First-principles data

At the DFT-LDA level, Zn4Si3GeO12 [P-1] (remark: doubtful: it includes the strain energy of another functional's geometry) shows an energy of mixing from ZnGeO3 and ZnSiO3 in the Pnma structure of 5.771 meV/atom.